Calculated properties

SrNaAs in Pnma was studied in r2SCAN+rVV10, where its average Bader volume of Na equals 9.9 Å^3, its average Bader volume of Sr equals 21.9 Å^3 and its average Bader volume of As equals 48.5 Å^3.